PBEsol gives a (110) surface slab of La$_{3}$PdZn (about 10 Å thick (on the ordered crystal's own axes)) a calculated VBM–CBM gap of 0.00 eV.
vdW-DF3-opt2 predicts that the neutral tellurium self-interstitial (Te$_{\mathrm{i}}$) in Cd$_{6}$ZnSe$_{3}$Te$_{4}$ in P1, triclinic (28-atom cell, from the pure elements) (remark: doubtful: it includes the strain energy of another functional's geometry) has a formation energy of 1.83 eV.
HSE06 gives Rb2InBiBrCl5 in P1 an atomic volume of 37.1 Å³/atom.
GFN1-xTB (tight binding) predicts that Al substituting for Ti in Ti3Se4 in P63/m (1 in 12) has an electronic density of states near the Fermi level (within about 0.4 eV) of 2.616 states/eV per atom.
LDA gives the Ir$_{2}$CoZn(100) surface in I-4m2, tetragonal (5.5 Å film) an electronic density of states near the Fermi level (within about 0.2 eV) of 1.562 states/eV per atom, a spin polarisation in the vicinity of the Fermi level of -31.20 % and a maximum site-projected spin moment of 1.454 Bohr magnetons.
r2SCAN+SOC predicts that the Y$_{3}$RhPd$_{2}$Sn$_{3}$(10-10) surface in P-62m, hexagonal (13.0 Å film) has an electronic density of states near the Fermi level (within about 0.2 eV) of 0.502 states/eV per atom.
LDA predicts that Y$_{2}$BiO$_{2}$ in I4/mmm, tetragonal has an electronic density of states near the Fermi level (within about 0.4 eV) of 0.136 states/eV per atom.
PBEsol gives the (10-10) surface of Y3NiGa3Si2 in P-62m (17.6 Å film) a specific surface energy of 1.23 J/m^2.
LDA gives the (110) surface of TlCuHfS3 in Cmcm (10.6 Å film) a calculated VBM–CBM gap of 1.03 eV.
PBEsol+DMFT predicts that HfTiV$_{2}$O$_{8}$ in Cmmm, orthorhombic has a max. long-lived d moment (PM state) of 0.989 Bohr magnetons and a highest instantaneous on-site magnetic moment of the d electrons of 1.539 Bohr magnetons.
LDA gives a sheet of Zr2NbTe6 in C2/m (2 layers) an E$_{vac}$ − E$_{F}$ of 5.01 eV.
r²SCAN predicts that a substitutional aluminum impurity at the nickel site (Al$_{\mathrm{Ni}}$) (site 3 of 4) in Fe$_{2}$CoNi$_{4}$ in R3m, rhombohedral (6.25% Al) has an electronic density of states near the Fermi level (within about 0.4 eV) of 0.893 states/eV per atom, a spin polarisation in the vicinity of the Fermi level of -65.26 %, a net spin magnetic moment per cell of 38.39 Bohr magnetons and a maximum site-projected spin moment of 2.817 Bohr magnetons.
HSE06 predicts that a neutral sulfur-site vacancy (V$_{\mathrm{S}}$) (site 2 of 3) in CdZn$_{3}$S$_{3}$Se in Pmm2, orthorhombic (32-atom cell) has a calculated widest band gap in the vicinity of the Fermi level of 2.497 eV and a calculated electronic gap between occupied and empty levels of 2.497 eV.
HSE06 gives the (010) surface of HgZn2Se3 in Cc (18.5 Å film) a mean NN distance of 2.477 Å, a vertical distance between the film's topmost and bottommost nuclei of 16.86 Å and a shortest interatomic distance of 2.393 Å.
r²SCAN predicts that SrCaCu$_{4}$O$_{6}$ in Pmm2, orthorhombic has a reflectance R at λ = 589 nm of 13.34 %, a real refractive index (589 nm) of 1.615, an extinction coefficient k at 589 nm of 0.785, a real refractive index (193 nm) of 1.734 and an extinction coefficient k at 193 nm of 1.073.
HSE06 gives a substitutional aluminum impurity at the tantalum site (Al$_{\mathrm{Ta}}$) in rock-salt TaC (12.5% Al) an electronic density of states near the Fermi level (within about 0.4 eV) of 0.254 states/eV per atom.